r2SCAN run on FeAs3 (space group C2/c, monoclinic) finished: density ρ = 6.77 g/cm3, energy relative to competing phases = 50 meV/atom, cohesive energy per atom = 3.37 eV/atom
r2SCAN run on Cs20IrAs3S16F8 (space group C2) finished: density ρ = 3.61 g/cm3, energy relative to competing phases = 72 meV/atom, cohesive energy per atom = 3.33 eV/atom
r2SCAN+U run on NbScMn2O6 (space group R3, rhombohedral) finished: density ρ = 4.91 g/cm3, energy relative to competing phases = 19 meV/atom
r2SCAN+rVV10 run on Bi2Ba5Te2 (space group P2_1/c, monoclinic) finished: density ρ = 5.88 g/cm3, energy relative to competing phases = 33 meV/atom, cohesive energy per atom = 3.96 eV/atom
r2SCAN run on Ta3C2S2 (space group P-3m1, trigonal) finished: density ρ = 10.19 g/cm3, energy relative to competing phases = 68 meV/atom, cohesive energy per atom = 7.33 eV/atom, N(EF) = 0.50 per eV per atom
r2SCAN run on Au2Mo3N2 (space group P6_3/mmc, hexagonal) finished: density ρ = 13.00 g/cm3, N(EF) = 0.49 per eV per atom
r2SCAN run on RuZn7Mg24O32 (space group Pm-3m, cubic) finished: density ρ = 4.55 g/cm3, energy relative to competing phases = 43 meV/atom, cohesive energy per atom = 4.89 eV/atom
r2SCAN run on Hf3AsN3 (space group P4_2/mnm, tetragonal) finished: density ρ = 10.25 g/cm3, energy relative to competing phases = 103 meV/atom, cohesive energy per atom = 6.79 eV/atom
r2SCAN run on ReNbBaO7 (space group P2_1, monoclinic) finished: density ρ = 5.45 g/cm3, energy relative to competing phases = 66 meV/atom, cohesive energy per atom = 6.14 eV/atom
r2SCAN run on CuAl3O6 (space group R3) finished: density ρ = 4.57 g/cm3, energy relative to competing phases = 41 meV/atom, cohesive energy per atom = 5.77 eV/atom
r2SCAN run on LaSbSiO6 (space group P312, trigonal) finished: density ρ = 5.61 g/cm3, energy relative to competing phases = 35 meV/atom, cohesive energy per atom = 5.82 eV/atom
r2SCAN run on Mo6HTe8 (space group R-3) finished: density ρ = 7.18 g/cm3, cohesive energy per atom = 3.92 eV/atom, N(EF) = 0.48 per eV per atom
r2SCAN run on Bi2O3 (space group P-1, triclinic), ISPIN = 1 finished: density ρ = 8.59 g/cm3, cohesive energy per atom = 3.87 eV/atom; vs experiment: Bi2O3 (monoclinic, P21/c): cohesive energy 3.573 eV per atom (0 K); Bi2O3 (α, P21/c): density 9.39 g/cm³
r2SCAN run on Al14AuPt3Ti2 (space group I4mm, tetragonal) finished: density ρ = 6.26 g/cm3, energy relative to competing phases = 21 meV/atom, cohesive energy per atom = 4.67 eV/atom, N(EF) = 0.34 per eV per atom
r2SCAN run on V2MoO7 (space group Pa-3) finished: density ρ = 3.17 g/cm3, energy relative to competing phases = 32 meV/atom, cohesive energy per atom = 5.87 eV/atom, N(EF) = 0.25 per eV per atom
r2SCAN run on VBiCa2O6 (space group Cmc2_1, orthorhombic) finished: density ρ = 4.93 g/cm3, energy relative to competing phases = -41 meV/atom, cohesive energy per atom = 5.50 eV/atom